monoclinic Sc3Ge2 [P21/c, no. 14] by DFT (r2SCAN) => V/N 20.1 Å³/atom
BaNi2SiO6 [P21/m] by r2SCAN+U => V/N 13.0 Å³/atom
orthorhombic SrAgAl [Cmcm, no. 63] by DFT (r2SCAN) => V/N 24.6 Å³/atom
monoclinic Y4N2SeS2 [C2/m, no. 12] by DFT (r2SCAN) => V/N 21.9 Å³/atom
tetragonal Ga5RuO4 [P-42m, no. 111] by DFT (r2SCAN) => V/N 13.8 Å³/atom
orthorhombic Cd3TeSe2 [Fdd2, no. 43] by r2SCAN+rVV10 => V/N 30.3 Å³/atom
monoclinic TiCO3 [C2/m, no. 12] by r2SCAN+U+rVV10 => V/N 13.8 Å³/atom
monoclinic Na21CaZr12O35(NO2) [Cm, no. 8] by hybrid DFT (HSE06) => V/N 12.8 Å³/atom